Simulation summary

cubic Li2PdIn (space group F-43m), +0.75% [111] uniaxial strain by DFT-PBE => N(E) within ~0.2 eV of E_F 0.369 states/eV per atom, mean Fermi velocity ⟨v_F⟩ 8.875 10⁵ m/s
rhombohedral KAsF6, +3% [11-20] uniaxial strain by GW (G0W0@PBE) => calculated smallest direct gap 9.754 eV
YBr (space group P-3m1) by rVV10 (remark: without LO-TO splitting) => highest optical phonon frequency at Γ 220 1/cm
orthorhombic GeSi3C3Sn (space group Pmm2) by DFT-PBE => a-axis length 3.138 angstrom, lattice parameter b 7.380 angstrom, c-axis length 4.774 angstrom, ρ_calc 4.681 g/cm3, average nearest-neighbour interatomic distance 2.028 angstrom, smallest first-neighbour distance of silicon 1.898 angstrom